RbKAlF5 in Pmmm by r2SCAN+D3(BJ) => E_form -3.54 eV per atom
RuCuAl2 in Cmme by PET-OMat-S (machine-learned potential) => E_form -0.50 eV per atom
Ti3W2Ru in P4/mmm by r2SCAN meta-GGA => E_form -0.21 eV per atom
Ni3B in R-3c by SevenNet-l3i5 (machine-learned potential) => E_form -0.16 eV per atom; vs observed: Ni3B (orthorhombic, Pnma): formation enthalpy = -88.9 kJ/mol, or -0.23 eV/atom (298 K)
double perovskite NaBa2O6I by r2SCAN meta-GGA => E_form -2.03 eV per atom
CaYPd4Zn2 in P-6m2 by MACE-MPA-0 (machine-learned potential) => E_form -0.72 eV per atom
ScPd2Ga in P63/mmc by MACE-MPA-0 (machine-learned potential) => E_form -0.84 eV per atom
MgGeP2 in I-42d by GAM => E_form -0.12 eV per atom
Ga2AlBP4 in R3m by GGA-PBEsol => E_form -0.27 eV per atom
Ca2ZnSSe2 in Cmc2_1 by GGA-PBEsol => E_form -1.49 eV per atom
Ag3Al2GaO6 in C2/m by r2SCAN+D3(BJ) => E_form -1.95 eV per atom
ScNaTe2 in P-42_1m by AM05 => E_form -1.01 eV per atom
MgCaTe2 in P4/mmm by BLYP => E_form -1.35 eV per atom
YSc5AlN7 in R3m by r2SCAN meta-GGA => E_form -1.98 eV per atom
BaCu2O2 in I4_1/amd by DFT-LDA => E_form -1.52 eV per atom
La2Cu in Pnnm by r2SCAN meta-GGA => E_form 0.09 eV per atom
LiPd2Au9 in P-3m1 by HSE06 hybrid DFT => E_form -0.19 eV per atom
CaLaAsTe in R3m by PET-OMAD-S (machine-learned potential) => E_form -1.48 eV per atom
CuIn2SbSe2 in I-4m2 by PBEsol+SOC (remark: doubtful: it includes the strain energy of another functional's geometry) => E_form -0.24 eV per atom
Ag2Al2SSe3 in C2 by DFT-LDA (remark: doubtful: it includes the strain energy of another functional's geometry) => E_form -0.61 eV per atom
YScSe2 in R3m by mBEEF => E_form -1.77 eV per atom
AgZrRuRh in F-43m by DFT-LDA => E_form -0.15 eV per atom
Lu3CuO6 in P-1 by GGA-PBEsol => E_form -2.84 eV per atom
Au2In2SeS3 in Cm by r2SCAN meta-GGA => E_form -0.50 eV per atom